Simulation summary

1. O vacancy plus N close to the interface between amorphous SiO<sub>2</sub> and β-phase Ga<sub>2</sub>O<sub>3</sub>(-201), depth 1.0 Å in β-Ga<sub>2</sub>O<sub>3</sub> (from interface 1): r2SCAN (remark: one site in one model; shallow levels aren't counted; the passivant doesn't stay bonded at the defect; includes a wider rearrangement of the stack; probably a metastable form; a more oxidized form may be more stable; its depth differs with its charge) preferred charge state for Fermi level at CBM (β-Ga<sub>2</sub>O<sub>3</sub>) -1 e